First-principles data

[hybrid DFT (HSE06)] MgTi2Nb (P4/mmm), vanadium substitutional on Ti, 1 in 16 (remark: doubtful: it includes the strain energy of another functional's geometry): energy of substitution = 0.19 eV
[DFT (r2SCAN)] SrCo2Sb2 (I4/mmm), (101) slab, 12.0 Å film: net spin moment = 0.58 μ_B/atom
[DFT (r2SCAN)] Ba2ScPbO6 (Fm-3m), neutral C interstitial, 30-atom cell, from the pure elements (remark: doubtful): formation energy E_f = -3.18 eV
[DFT (r2SCAN)] Ir4Zn3Si (I4/mmm), neutral Ir-on-Zn antisite (14-fold site), 32-atom cell: mean outward relaxation of the nearest neighbours around the defect = 0.015 angstrom, largest atomic shift in the host crystal = 0.101 angstrom
[DFT (r2SCAN)] Ca3Mg2NbO6 (C2): ρ = 4.167 g cm⁻³, avg. NN distance rNN = 2.146 angstrom, cell length a = 5.558 angstrom, cell length b = 9.889 angstrom, cell length c = 5.466 angstrom, conventional unit cell angle β = 108.4 °
[DFT (r2SCAN)] LiAuH2 (R-3m), (11-20) slab, 11.0 Å film: surface energy per unit area = 0.39 J/m²
[HSE12s] CaAg3Ga3 (P2_1/m), (010) slab, 10.9 Å film: computed bandgap energy = 0.00 eV
[DFT (r2SCAN)] YbMnSb2 (P4/nmm), Cd_Sb (8-fold site), 1 in 16 (remark: doubtful): net spin magnetization integrated over the cell = 0.030 Bohr magnetons, highest spin magnetic moment among all atomic sites = 4.099 Bohr magnetons
[DFT-LDA] Sc2TiNbGe2 (P-4m2), (001) slab, 7.3 Å film: near-Fermi-level density of states (DOS, window half-width ≈ 0.2 eV) = 0.618 states/eV per atom
[HSE06+D3(BJ)] VSn3SSe7 (Cm), two-dimensional crystal, 1 layer: highest spin magnetic moment among all atomic sites = 1.424 Bohr magnetons
[DFT-LDA] V2Sn3Te10 (C2/m) (remark: doubtful: the smearing may have much effect on the result): net spin moment = 0.03 μ_B/atom
[DFT (r2SCAN)] Mn4Co5Ga (P4/mmm): near-Fermi-level density of states (DOS, window half-width ≈ 0.4 eV) = 0.743 states/eV per atom, degree of spin polarisation around EF = 48.72 %, highest spin magnetic moment among all atomic sites = 3.123 Bohr magnetons
[B3LYP] Cu2HgGeS4 (Fmm2): computed bandgap energy = 1.55 eV; vs experiment: Cu2HgGeS4 (high-temperature orthorhombic, Pmn21): band gap = 1.6 eV
[DFT (PBEsol)] Cs2TiClBr5 (I4mm), (100) slab, 3.7 Å film: surface energy per unit area = 0.11 J/m²
[WC] MnCr2WO8 (Cmmm) (remark: not the ground state): net spin moment = 0.74 μ_B/atom
[DFT (r2SCAN)] MgAl2O4 (Cmcm), Ta_Al, 1 in 12: computed width of the largest electronic gap close to EF = 3.560 eV, computed energy gap between occupied and unoccupied states = 0.777 eV
[DFT (PBEsol)] RbKCaH4 (I4mm), (100) slab, 11.0 Å film: ionization energy = 3.92 eV
[BEEF-vdW] Zr2PdNiCu2Ga2 (P-4m2), Al_Ga, 1 in 8 (remark: doubtful: it includes the strain energy of another functional's geometry): energy of substitution = -0.32 eV
[OFR2] Ca2Pt3ZnSi4 (P-4m2): near-Fermi-level density of states (DOS, window half-width ≈ 0.4 eV) = 0.382 states/eV per atom
[SOGGA11] Co2Pt (Pnma), neutral Co_Pt, 24-atom cell: near-Fermi-level density of states (DOS, window half-width ≈ 0.4 eV) = 1.222 states/eV per atom, degree of spin polarisation around EF = -56.82 %, net spin magnetization integrated over the cell = 32.19 Bohr magnetons, highest spin magnetic moment among all atomic sites = 1.800 Bohr magnetons
[GAM] Hf2RuZn (P4/mmm), neutral Zn_Ru, 32-atom cell, from the pure elements: formation energy E_f = 1.25 eV
[BLYP] inverse spinel Co2TiO4 (Imma), Ta_Ti, 1 in 4 (remark: not the ground state): net spin magnetization integrated over the cell = 23 Bohr magnetons, highest spin magnetic moment among all atomic sites = 2.494 Bohr magnetons
[hybrid DFT (HSE06)] In2Ga2AlSb5 (I-4m2), Si_Ga, 1 in 6 (remark: doubtful: it includes the strain energy of another functional's geometry): energy of substitution = 1.74 eV
[r²SCAN+D3(BJ)-ATM] Hg2ZnTe3 (P3m1), (11-20) slab, 4.5 Å film: surface energy per unit area = 0.22 J/m²